RuAl(110) on LaAlO3(11−20) (rhombohedral perovskite structure)
functional: r²SCAN+rVV10
remark: this method failed a lab check: a work of adhesion's change between two substrates
interface separation energy: 1.65 J m-2
work of adhesion (capped at twice the metal surface energy): 1.65 J m-2
Young–Dupré contact angle: 113 deg

orthorhombic MoO3(100)/monoclinic Ta2O5(110) stack
functional: r²SCAN+rVV10 with HSE06 band edges
band offset VBM(MoO3) − VBM(Ta2O5): -2.15 eV
band offset CBM(MoO3) − CBM(Ta2O5): -3.63 eV